{"compound": "monoclinic hafnium(IV) oxide", "system": "Al–F defect pair (Al_Hf–F_i), charge -1, spin 1/2, about C1 symmetry, nucleus: O with 1 O at 2.07 Å and 3 Hf at 2.08 to 2.16 Å, 2.07 Å from the atom with the most spin", "method": "HSE06", "remark": "this charge is never the stable one", "principal ¹⁷O hyperfine value (smallest in size) [MHz]": 6.70, "principal ¹⁷O hyperfine value (middle in size) [MHz]": 7.21, "principal ¹⁷O hyperfine value (largest in size) [MHz]": -173, "core-polarization part of the isotropic ¹⁷O hyperfine coupling [MHz]": 51.7}
{"compound": "alpha-quartz silicon(IV) oxide", "system": "C-on-O substitution (C_O), charge +1, spin 1/2, about C1 symmetry, nucleus: O with 1 C at 1.38 Å and 1 Si at 1.67 Å, 1.38 Å from the atom with the most spin", "method": "HSE06", "remark": "this charge is never the stable one", "principal ¹⁷O hyperfine value (smallest in size) [MHz]": 7.06, "principal ¹⁷O hyperfine value (middle in size) [MHz]": 9.04, "principal ¹⁷O hyperfine value (largest in size) [MHz]": -69.5, "core-polarization part of the isotropic ¹⁷O hyperfine coupling [MHz]": 20.1}